Simulation summary

formula, space group, method, result
In19Mg, P4/mmm, r²SCAN, mean atoms-in-molecules (AIM) basin volume for Mg 8.9 Å³; mean atoms-in-molecules (AIM) basin volume for In 26.8 Å³
Sc2LiTe3, Immm, r²SCAN+rVV10, mean atoms-in-molecules (AIM) basin volume for Li 4.0 Å³; mean atoms-in-molecules (AIM) basin volume for Sc 12.2 Å³; mean atoms-in-molecules (AIM) basin volume for Te 40.9 Å³
Na4Cd3MoO8, R-3m, r²SCAN, mean atoms-in-molecules (AIM) basin volume for Na 8.2 Å³; mean atoms-in-molecules (AIM) basin volume for Cd 14.8 Å³; mean atoms-in-molecules (AIM) basin volume for Mo 8.7 Å³; mean atoms-in-molecules (AIM) basin volume for O 14.4 Å³
C14H14AgClN4O6, C2/c, r²SCAN+rVV10, mean atoms-in-molecules (AIM) basin volume for Ag 19.5 Å³; mean atoms-in-molecules (AIM) basin volume for C 8.9 Å³; mean atoms-in-molecules (AIM) basin volume for O 16.6 Å³; mean atoms-in-molecules (AIM) basin volume for N 13.5 Å³; mean atoms-in-molecules (AIM) basin volume for H 5.0 Å³; mean atoms-in-molecules (AIM) basin volume for Cl 5.3 Å³
D019 Ni3Zr, P63/mmc, r²SCAN, mean atoms-in-molecules (AIM) basin volume for Zr 12.3 Å³; mean atoms-in-molecules (AIM) basin volume for Ni 13.0 Å³
CrGaMgO4, P4122, r²SCAN+U, mean atoms-in-molecules (AIM) basin volume for Mg 4.4 Å³; mean atoms-in-molecules (AIM) basin volume for Ga 8.8 Å³; mean atoms-in-molecules (AIM) basin volume for Cr 7.5 Å³; mean atoms-in-molecules (AIM) basin volume for O 12.5 Å³
SnTi2La, Cmcm, r²SCAN, mean atoms-in-molecules (AIM) basin volume for La 27.2 Å³; mean atoms-in-molecules (AIM) basin volume for Ti 16.5 Å³; mean atoms-in-molecules (AIM) basin volume for Sn 36.8 Å³
Pd2ZrP2, P-3m1, r²SCAN, mean atoms-in-molecules (AIM) basin volume for Zr 13.6 Å³; mean atoms-in-molecules (AIM) basin volume for Pd 17.0 Å³; mean atoms-in-molecules (AIM) basin volume for P 17.6 Å³
C11H8Fe2O8S3, P-1, r²SCAN+rVV10, mean atoms-in-molecules (AIM) basin volume for Fe 9.3 Å³; mean atoms-in-molecules (AIM) basin volume for H 6.4 Å³; mean atoms-in-molecules (AIM) basin volume for C 9.5 Å³; mean atoms-in-molecules (AIM) basin volume for O 18.8 Å³; mean atoms-in-molecules (AIM) basin volume for S 24.2 Å³
Tl2AgUBr8, P2/m, r²SCAN+U, mean atoms-in-molecules (AIM) basin volume for Tl 34.3 Å³; mean atoms-in-molecules (AIM) basin volume for Ag 26.1 Å³; mean atoms-in-molecules (AIM) basin volume for U 18.8 Å³; mean atoms-in-molecules (AIM) basin volume for Br 40.5 Å³
PdWV2, Cmmm, r²SCAN, mean atoms-in-molecules (AIM) basin volume for V 11.3 Å³; mean atoms-in-molecules (AIM) basin volume for W 18.0 Å³; mean atoms-in-molecules (AIM) basin volume for Pd 17.3 Å³
In5Ga2, P4/mbm, r²SCAN, mean atoms-in-molecules (AIM) basin volume for In 26.0 Å³; mean atoms-in-molecules (AIM) basin volume for Ga 20.9 Å³
InZnON, Pmc21, r²SCAN, mean atoms-in-molecules (AIM) basin volume for Zn 11.3 Å³; mean atoms-in-molecules (AIM) basin volume for In 15.0 Å³; mean atoms-in-molecules (AIM) basin volume for O 14.1 Å³; mean atoms-in-molecules (AIM) basin volume for N 14.8 Å³
La3YTe6, P21/c, r²SCAN+rVV10, mean atoms-in-molecules (AIM) basin volume for La 23.9 Å³; mean atoms-in-molecules (AIM) basin volume for Y 16.0 Å³; mean atoms-in-molecules (AIM) basin volume for Te 45.0 Å³
Sn3ZnRh4Sr2, P-4m2, r²SCAN, mean atoms-in-molecules (AIM) basin volume for Sr 18.6 Å³; mean atoms-in-molecules (AIM) basin volume for Rh 23.6 Å³; mean atoms-in-molecules (AIM) basin volume for Zn 16.1 Å³; mean atoms-in-molecules (AIM) basin volume for Sn 22.1 Å³
Al2Ca5Sb6, Pbam, r²SCAN+rVV10, mean atoms-in-molecules (AIM) basin volume for Ca 14.9 Å³; mean atoms-in-molecules (AIM) basin volume for Al 11.2 Å³; mean atoms-in-molecules (AIM) basin volume for Sb 46.4 Å³